Computed values

Q: What does r2SCAN meta-GGA give for the (100) surface of tetragonal PtCu3 (space group I4/mmm) (d_slab = 7.4 Å)?
A: The electron work function is 4.91 eV.